Computed values

O-covered Mo(110) (0.50 ML, threefold sites, 2×1), O atom (in CO; bonded to C) of reacted tricarbonyl(2,3-dimethylbutadiene)ruthenium (split into C8H10O2Ru (on Mo and O) and CO (on Mo)), at a coverage of 0.89/nm²
functional: RPBE ΔSCF on r2SCAN+rVV10 geometries
remark: its lab check passed, but had no case like this; other products may be lower
O 1s core-level binding energy (CLBE, Fermi-level reference, aligned to one measured peak): 531.32 eV

(101) surface of α-cristobalite SiO₂ with a single-silanol density of 4.9 nm⁻², surface O atom (bonded to Si, and to Hf of the adsorbate; 0.4 Å below the adsorbate-free surface's top heavy atom) beside the adsorbed product of the step O-Hf(NEtMe)3* + H2O2 → O-Hf(NEtMe)2(OOH)* + HNEtMe (earlier: Hf(NEtMe)4 binds at O-H and loses NEtMe as HNEtMe), at a coverage of 0.61/nm²
functional: HSE06 ΔSCF on r2SCAN+rVV10 geometries
remark: its lab check passed, but had no case like this; the product may have lower forms
E_B(O 1s) (adsorbate-free surface E_vac = 0, calibrated to one experimental line): 536.29 eV
O 1s relative binding energy (substrate line set to zero): -1.66 eV

hydroxylated α-Al₂O₃(11̄02) (4.1 terminal OH/nm², 4.1 bridging OH/nm²), surface O atom (bonded to H and Al; accepting an H bond from O; level with the surface's top heavy atom; one of 5 alike)
functional: PBEsol ΔSCF on r2SCAN+rVV10 geometries
O 1s ionization potential (IP, relative to vacuum, aligned to one experimental line): 536.37 eV
O 1s relative binding energy (substrate line set to zero): 0.50 eV

bare W(110) slab, O atom (in CO; bonded to C) of reacted CoCp(CO)2 (split into C6H5CoO (on W) and CO (on W)), at a coverage of 0.88/nm²
functional: RPBE ΔSCF on r2SCAN+rVV10 geometries
remark: its lab check passed, but had no case like this; other products may be lower
O 1s core-level binding energy (CLBE, Fermi-level reference, aligned to one measured peak): 531.10 eV

bare a-InGaZnO₄ surface, surface O atom (bonded to 2 Zn, and to C of the adsorbate; 0.8 Å below the adsorbate-free surface's top heavy atom) beside intact adsorbed hexafluorobutadiene, at a coverage of 0.86/nm²
functional: PBEsol ΔSCF on r2SCAN+rVV10 geometries
remark: its lab check passed, but had no case like this; one small patch, and a learned potential made the glass; a bond of the surface opens
E_B(O 1s) (adsorbate-free surface E_vac = 0, calibrated to one experimental line): 538.45 eV
O 1s relative binding energy (substrate line set to zero): 2.36 eV

bare monoclinic HfO2(-111), surface O atom (bonded to 2 Hf, and to Si of the adsorbate; 0.1 Å above the adsorbate-free surface's top heavy atom) beside reacted SiCl4 (split into Cl3Si (on Hf and O) and Cl (on Hf)), coverage 0.76 per nm²
functional: r2SCAN ΔSCF on r2SCAN+rVV10 geometries
remark: its lab check passed, but had no case like this; other products may be lower
E_B(O 1s) (adsorbate-free surface E_vac = 0, calibrated to one experimental line): 537.04 eV
O 1s relative binding energy (substrate line set to zero): 1.55 eV
O 1s XPS shift due to initial-state effects, measured from the substrate's own peak: 0.82 eV
O 1s XPS shift due to final-state effects, measured from the substrate's own peak: 0.73 eV

bare monoclinic ZrO2(-111), surface O atom (bonded to 2 Zr; level with the surface's top heavy atom; one of 3 alike)
functional: r2SCAN ΔSCF on r2SCAN+rVV10 geometries
remark: its lab check passed, but had no case like this
O 1s ionization potential (IP, relative to vacuum, aligned to one experimental line): 534.21 eV
O 1s relative binding energy (substrate line set to zero): -0.94 eV
O 1s XPS shift due to initial-state effects, measured from the substrate's own peak: -1.01 eV
O 1s XPS shift due to final-state effects, measured from the substrate's own peak: 0.07 eV

TiN(111)/o-Hf₀.₅Zr₀.₅O₂/TiN(111) capacitor, O atom (bonded to 2 Hf at 2.13 to 2.62 Å and 3 Ti at 2.17 to 2.19 Å; 1.3 Å outside the electrode's outer plane that the polarization points away from) in a stack
functional: PBEsol ΔSCF on r2SCAN geometries
remark: atoms' shifts narrowly missed their lab check; one small model of the interface; the stack's own moments are left out; the oxide's binding energies are probably too high
O 1s core-electron binding energy (CEBE) from the Fermi level, with one-line calibration to experiment: 531.49 eV